Calculated properties

## GeSe, sheet
HSE results
ionisation energy: 4.84 eV